Simulation summary

We ran r²SCAN on SrPbSiO4 (space group P212121) and found that its optical dielectric constant is 3.86, its ionic part of the relative permittivity is 12.9, its refr. index is 1.96, its n<sub>max</sub> − n<sub>min</sub> is 0.035, its electronic zero-frequency reflectivity R(0) is 0.106 and its α<sub>el</sub> is 11.9 Å³ per formula unit. We ran r2SCAN+rVV10 on VSe<sub>4</sub> (space group #15) and found that its rms displacement of V along the a axis at 298 K is 0.110 angstrom, its rms displacement of V along the b axis at 298 K is 0.117 angstrom, its root-mean-square displacement of vanadium along the c axis at 298 K is 0.116 angstrom, its rms displacement of Se along the a axis at 298 K is 0.129 angstrom, its rms displacement of Se along the b axis at 298 K is 0.139 angstrom and its root-mean-square displacement of selenium along the c axis at 298 K is 0.139 angstrom. We ran r2SCAN+rVV10 and r2SCAN on ordered Mg<sub>0.8</sub>Cd<sub>0.2</sub>Te (space group #156) and found that its wavenumber of the most intense Raman band is 141 cm⁻¹, its percent of the area under the Raman spectrum due to the strongest band is 25, its Raman scattering efficiency of the most intense mode is 20 ×10⁻⁹ per cm per sr, its total Raman scattering efficiency is 81 ×10⁻⁹ per cm per sr and its average electronic permittivity ε<sub>el</sub> is 5.37. When electrons in BaBiBS4 (space group C2/m) is calculated with r2SCAN with spin–orbit coupling, the (S²σ/τ)_max at T = 300 K is 24 ×10¹⁰ W/(m K² s), the (S²σ/τ)_max at T = 600 K is 46 ×10¹⁰ W/(m K² s) and the (S²σ/τ)_max at T = 900 K is 57 ×10¹⁰ W/(m K² s). When free carriers (electrons) in AuSnAs (space group #5) is calculated with r2SCAN with spin–orbit coupling (remark: The undoped crystal's own electrons and holes change the coefficient by 10 μV/K or more up to 10¹⁹ per cm³ at 300 K, up to 10²⁰ at 600 K and up to 10²⁰ at 900 K, and the second set's often at heavier doping and lower temperature too. Those values hang on the gap, and on giving electrons and holes the same relaxation time. r2SCAN usually makes a gap too narrow. HSE06 gives these bands a gap of 0.14 eV), the Seebeck coefficient at 600 K and a carrier concentration of 1e+18 cm⁻³ is -51 μV K⁻¹, the Seebeck coefficient at 600 K and a carrier concentration of 1e+19 cm⁻³ is -96 μV K⁻¹, the Seebeck coefficient at 600 K and a carrier concentration of 1e+20 cm⁻³ is -188 μV K⁻¹ and the Seebeck coefficient at 600 K and a carrier concentration of 1e+21 cm⁻³ is -78 μV K⁻¹. We ran r²SCAN on PrP3O9·3H2O (space group P-6) (remark: signs depend on the cell's orientation) and found that its piezoelectric stress constant (e<sub>11</sub>) is -0.18 C/m² and its piezoelectric stress constant (e<sub>22</sub>) is 0.09 C/m². We ran r2SCAN+U on CrRhGeO6 (space group P42nm) (at 600 K) and found that its a-axis lattice thermal conductivity of a single 100 nm grain is 9.2 W m-1 K-1, its intragrain lattice thermal conductivity along b for a grain size of 100 nm is 9.2 W m-1 K-1 and its lattice thermal conductivity along the c axis within a single 100 nm grain is 11 W m-1 K-1. When CaCu<sub>3</sub>Ga<sub>2</sub>Ta<sub>2</sub>O<sub>12</sub> (space group #201) is calculated with r²SCAN, the maximum phonon wavenumber is 794 cm⁻¹, the average phonon frequency ⟨ω⟩ is 354 cm⁻¹, the Debye temperature θ<sub>D</sub> from the average phonon frequency is 680 K, the max. phononic bandgap width is 64 cm⁻¹, the phonon zero-point energy E<sub>ZP</sub> is 65.9 meV per atom and the isochoric specific heat capacity (298 K) is 0.416 J/(g K).